Calculated properties

rev-vdW-DF2 gives a chemisorbed I atom on acac-modified Ru(0001) (ligand density 2.5 nm⁻²) (1.59 nm² cell, acac: acetylacetonate) a shortest bond from adsorbate I to surface Ru of 2.71 Å.
r2SCAN+rVV10 predicts that a gain peak (mostly the C-H stretch of CH bonded to two C, Ir and Ru) in the infrared difference spectrum (after less before, reacting groups only, field normal to the surface, 20 cm-1 line width) of the step Ru(EtCp)2 → C14H17Ru* + H* (Ru(EtCp)2 dissociates at a C-H bond of an ethyl's CH3) on uncovered (111) face of iridium (cell area 1.0 nm²) (remark: not checked against measurements; the product may have lower forms) has an infrared intensity gained (per cell, as that of one line of the same height) of 4.2 km/mol.
DFT (LDA) gives zinc blende Al0.75Sc0.25N with Zn on 4.17% of the cation sites and Zr on 4.17% of the cation sites (stress-free, one quasi-random Al32Sc12Zr2Zn2N48 cell) (remark: not checked against measurements) an energy relative to the wurtzite phase of 104.7 meV per formula unit.
DFT-r2SCAN gives a Zn atom (bonded to 4 O; 3.48 Å from the defect) at interstitial H (charge -1; as a hydroxyl; nearest metals Zn at 2.4 Å, Ga at 2.4 Å, Ga at 2.6 Å, Ga at 2.8 Å and Zn at 3.1 Å) in amorphous In-Ga-Zn oxide (In:Ga:Zn = 1:3:6) (remark: not checked against measurements; a learned potential made the glass; metals trap two of the electrons, and in HSE06 such forms are almost never as stable as charge +1; without the cell's charged background, about 0.2 eV higher per unit of positive charge; with the core hole its sign may differ) an initial-state Zn 1s binding-energy shift (relative to its element's mean in the defect-free film) of 0.07 eV and an initial-state Zn 1s binding-energy shift (relative to the same atom without the defect) of -0.28 eV.
RPBE//rev-vdW-DF2 gives the AlH2(CH3) adsorbate on the Al/Ru-terminated RuAl(110) facet (remark: the same calculation in rev-vdW-DF2 missed its lab check on binding energies; a bond is so stretched that an adsorbate may be little more than its pieces) a harmonic free energy of adsorption at 10 Pa (200 °C) of -2.15 eV, a harmonic free energy of adsorption at 10 Pa (300 °C) of -1.91 eV and a harmonic free energy of adsorption at 10 Pa (400 °C) of -1.67 eV.
r2SCAN molecular dynamics gives one impact of a neutral 25 eV Ar atom on α-quartz (SiO2) (0001) with 9.7 geminal silanols per nm² and 5.6 per nm² of added HF (incidence along the normal, b = 0.63 Å to O at height 3.1 Å above the top and b = 0.63 Å to H at height 2.6 Å above the top, aimed 0.1 Å from the highest Si atom, slab at 0 K, depths referenced to the host's highest atom, positive below, negative above) (remark: the total energy wasn't well conserved; one trajectory, not a mean) a gain in potential energy (at 53.3 fs) of 8.44 eV, a gain in potential energy (at 121.3 fs) of 12.56 eV, a gain in potential energy (at 207.9 fs) of 11.45 eV, a gain in potential energy (at 294.7 fs) of 9.74 eV and a gain in potential energy (at 412 fs) of 8.82 eV.
PBEsol on HSE06 geometries gives the Ca–Cl complex (Ca(Al)–Cl(O)) in corundum (Al2O3) (charge +2, spin 1, about C1 symmetry, nucleus: Al with 6 O at 1.78 to 2.24 Å, 2.24 Å from the atom with the most spin) a quadrupole coupling eQVzz/h of ²⁷Al of -7.67 MHz and a net spin on the atom (in its Voronoi cell) of -0.002 electrons.
PBE0-D3(BJ)/SMD//B3LYP-D4 predicts that the aqueous cleavage of the Ge-Ge bond of Ge(OGeH3)2(GeH3)-GeH3 (a cluster model of germanium under its native oxide) by water (associative mechanism, in pure water, 3 extra water molecules treated explicitly) (remark: this method missed its lab check) has a Gibbs energy of the reactant complex relative to the separated reactants (25 °C) of 10.5 kJ/mol, a Gibbs energy of the first intermediate relative to the separated reactants (adduct, 25 °C) of 97.5 kJ/mol, a Gibbs energy of the second transition state relative to the separated reactants (Ge-Ge breaks, 25 °C) of 133.5 kJ/mol, a Gibbs energy of the second intermediate relative to the separated reactants (with the bond broken and a new group on the center, 25 °C) of 120.9 kJ/mol and a Gibbs energy of the product complex relative to the separated reactants (25 °C) of 9.4 kJ/mol.
r2SCAN molecular dynamics predicts that the Sb knock-on in GaSb (space group F-43m) (primary knock-on atom with 4 bonds to Ga, initial kinetic energy 13.1 eV, directed along [0.75 0.4 1], 54° from head-on with a bonded neighbor, aimed 1.4 Å wide of the Sb atom 4.1 Å ahead, one 144-atom simulation at 0 K) has a time of the highest potential energy of 232.6 fs, a distance of the struck atom from its site (at the highest potential energy) of 4.25 Å, a closest Ga-Ga approach in the cell of 2.15 Å, a closest Ga-Sb approach in the cell of 2.28 Å and a closest Sb-Sb approach in the cell of 2.49 Å.
r2SCAN+rVV10 predicts that an N atom (in C8H20N2Si; bonded to 2 C and Si, and to Mo of the surface) of reacted SiH2(NEt2)2 (split into C8H21N2Si (on Mo) and H (on Mo)) on uncovered (110) face of molybdenum (θ = 0.65 nm⁻²) (remark: other products may be lower) has a shortest bond length N-C of 1.48 Å, a longest bond length N-C of 1.49 Å, a bond length N-Si of 1.86 Å, a bond length N-Mo (to the surface) of 2.22 Å and a height above the adsorbate-free surface's top heavy atom of 2.3 Å.
B3LYP-D4/C-PCM gives the third transition state in the aqueous cleavage of the Si-O bond of Si(OH)2F-OH by HF with HCl (3 further explicit waters, etchant at 1 mol/L, its parts already together, associative path; at this point: Si-O breaks) a Si-O distance (bond to the leaving group) of 2.185 Å and a magnitude of the imaginary frequency of 125 cm-1.
LAK on r2SCAN geometries predicts that an O atom (neighbours Zn at 1.96 Å (which has 5 O), In at 2.12 Å (4 O), In at 2.16 Å (5 O), In at 2.36 Å (7 O); 3.14 Å from the defect) at an O vacancy holding one H (charge 0; as H on metal; the missing O was bonded to 2 In and 1 Zn; nearest metals In at 2.0 Å, In at 2.0 Å, Zn at 2.2 Å, Ga at 2.9 Å and Ga at 3.0 Å) in glassy InGaZnO4 (remark: not checked against measurements; a learned potential made the glass; it may ionize in a larger cell; this form is never the stable one in HSE06) has an isotropic ¹⁷O hyperfine coupling of -79.0 MHz, a principal ¹⁷O hyperfine value (smallest in size) of -67.0 MHz, a principal ¹⁷O hyperfine value (middle in size) of -67.0 MHz and a principal ¹⁷O hyperfine value (largest in size) of -103 MHz.
spin-polarized r2SCAN+rVV10 on geometries relaxed without spin predicts that a shorted MIM structure with TiN(001) plates and a (001)-oriented P4mm PbZr0.5Ti0.5O3 insulator (17 cation planes thick, ending in PbO, ordered alloy, rock-salt TiN strained to fit the film, abrupt single-domain model) (remark: the same calculation in HSE06 missed its lab check; the electrode is strained by up to 5.5%; sensitive to spin; a band edge is near the Fermi level in r2SCAN+rVV10, so carriers may spill into the film; electrons in the film probably pin an interface's barrier) has an electron barrier (interface that the polarization points away from) of 0.03 eV, an electron barrier (interface that the polarization points toward) of 0.48 eV, a hole barrier (interface that the polarization points away from) of 2.76 eV and a hole barrier (interface that the polarization points toward) of 2.32 eV.
RPBE on r2SCAN geometries gives the recoil ejection of H from the surface of OH + H on Ge(100)-(2×1), one each per dimer, OH same-side along the row (T = 0 K, cell area A = 1.28 nm², outward recoil ⊥ surface, H bound to 1 surface Ge, height −0.66 Å relative to the topmost atom) (remark: the same calculation in r2SCAN missed its lab check on differences between elements' cohesive energies) a frozen-atom removal energy (to take neutral H far away with every atom frozen) of 2.93 eV.
DFT-r2SCAN predicts that an O atom (bonded to 3 In and 1 Zn; 3.08 Å from the defect) at interstitial H (charge -1; as a hydroxyl; nearest metals Zn at 2.4 Å, Zn at 2.7 Å, Zn at 2.7 Å, In at 2.8 Å and In at 2.9 Å) in amorphous In-Zn oxide (In:Zn = 2:1) (remark: not checked against measurements; a learned potential made the glass; it may ionize in a larger cell; metals trap two of the electrons, and in HSE06 such forms are almost never as stable as charge +1; includes a lasting rearrangement of the glass; without the cell's charged background, about 0.2 eV higher per unit of positive charge; with the core hole its sign may differ) has an initial-state O 1s binding-energy shift (relative to its element's mean in the defect-free film) of 0.15 eV and an initial-state O 1s binding-energy shift (relative to the same atom without the defect) of -0.04 eV.
DFT-r2SCAN predicts that the vacancy–H complex (V(Ga)–H(i)) in cubic GaP (charge -2, atom: P with 1 H at 1.42 Å and 3 Ga at 2.36 Å, 1.4 Å from the defect) has a Bader charge of P (ground state) of -0.08 e and a change in the Bader charge of P (from the perfect crystal) of 0.72 e.
r2SCAN+rVV10 predicts that one HF molecule in As2Se3 with an amorphous structure (transition state with closest guest–host pair H···Se at 2.04 Å, in one cell's bottleneck centred 2.24 Å from the nearest atom of the glass without the guest) (remark: a learned potential made the glass; a lower path may be missing) has a harmonic wavenumber of the guest with the glass held still (highest mode) of 3100 cm-1, a harmonic wavenumber of the guest with the glass held still (2nd highest mode) of 690 cm-1, a harmonic wavenumber of the guest with the glass held still (3rd highest mode) of 540 cm-1, a harmonic wavenumber of the guest with the glass held still (4th highest mode) of 240 cm-1 and a harmonic wavenumber of the guest with the glass held still (5th highest mode) of 180 cm-1.
r2SCAN+rVV10 predicts that a shorted capacitor of polar (Pca21) ZrO2 (001) between Al(110) electrodes (8 cation planes thick, fcc Al strained to fit the film, abrupt single-domain model, polarization counted from cubic fluorite, polarized from bottom to top, with one O moved from the film's outermost layer into the electrode at the top interface, one per 80 Å², neutral cell, planes counted from the interface that the polarization points away from) (remark: not checked against measurements; the electrode is strained by up to 6.5%; an electrode reconstructed) has an out-of-plane polar cation-anion offset in cation plane 2 of 0.27 Å, an out-of-plane polar cation-anion offset in cation plane 3 of 0.28 Å, an out-of-plane polar cation-anion offset in cation plane 4 of 0.28 Å, an out-of-plane polar cation-anion offset in cation plane 5 of 0.29 Å, an out-of-plane polar cation-anion offset in cation plane 6 of 0.28 Å and an out-of-plane polar cation-anion offset in cation plane 7 of 0.29 Å.
harmonic transition-state theory on rev-vdW-DF2 predicts that breakdown of RhCl(PF3)2* into RhCl(PF3)* and PF3* on an Rh(111) surface carrying a preadsorbed B layer of 23.5 atoms per nm² (surface cell area 1.57 nm²) (remark: this method missed its lab check on clean surfaces' barriers; the layer has a lower arrangement that the search missed; the barrier may be far too high, as the path may not begin at the reactant's lowest pose; the surface itself rearranges; the search may have missed a lower arrangement of the layer; may be too fast, as any rise to the separated fragments isn't counted) has a log10 of the reaction probability per collision from the gas (300 °C) of 0.0.
HSEsol predicts that the Sc–Ta complex (Sc(Zr)–Ta(Zr)) in baddeleyite (ZrO2) (minimum-energy configuration at every charge state) (remark: not checked against measurements) has a relaxation volume (charge 0) of -4.4 Å³, a slope of the formation energy with tensile biaxial strain in the (001) plane (charge 0) of 93 meV/% and a slope of the formation energy with tensile strain under uniaxial stress along [100] (charge 0) of 23 meV/%.
DFT-r2SCAN gives an O atom (bonded to 2 In and 1 Ga; 2.61 Å from the defect) at an O vacancy holding two H (charge +2; as one H on metal and a hydroxyl; the missing O was bonded to 3 Ga; nearest metals Ga at 1.5 Å, Zn at 2.9 Å, Ga at 3.0 Å, Ga at 3.0 Å and Ga at 3.0 Å) in amorphous In-Ga-Zn oxide (In:Ga:Zn = 1:4:1) (remark: not checked against measurements; a learned potential made the glass; includes a lasting rearrangement of the glass; without the cell's charged background, about 0.2 eV higher per unit of positive charge; with the core hole its sign may differ) an initial-state O 1s binding-energy shift (relative to its element's mean in the defect-free film) of 0.26 eV and an initial-state O 1s binding-energy shift (relative to the same atom without the defect) of -0.03 eV.
PBE0-D3(BJ) on r2SCAN+rVV10 geometries gives the reaction Ge-Se + HF → Ge-F + H-Se of one molecule with one Ge-Se bond in amorphous GeSe2 (at one 2.37 Å bond picked as typical, with the attacked Ge bonded to 4 Se, and the leaving Se to 2 Ge at an angle of 98° to the bond) (remark: barely checked against measurements; a learned potential made the glass; probably about 0.2 eV too low, to judge by coupled cluster on molecules; the highest of 2 saddles) a transition-state energy (relative to the free gas and the empty glass) of 1.19 eV and an activation barrier (from the molecule's lowest state beside the bond) of 1.53 eV.
HISS predicts that the Fe–N complex (Fe(Ga)–N(i)) in α-GaN (N↑ − N↓ equivalent to 3 μB at q = +1 and 4 μB at q = 0, higher-lying local minimum at q = +1) (remark: may be a broken-symmetry spin state; this method missed its lab check) has a transition level above valence band (+1/0) of 1.97 eV and a transition level below conduction band (+1/0) of 2.08 eV.
RPBE on r2SCAN geometries predicts that amorphous W36Si14N50 with one W atom replaced by V (averaged over sites) (remark: not checked against measurements; a learned potential made the glass; some hops differ from the host atom's; sites were chosen for an easy hop of the host's atom) has a binding energy to a neighbouring W vacancy (positive if they attract) of -0.14 eV.